[HSE06 hybrid DFT] RuNi2Ge3 (ruthenium nickel germanide) (space group P4/mmm): cell volume per atom = 12.8 Å3/atom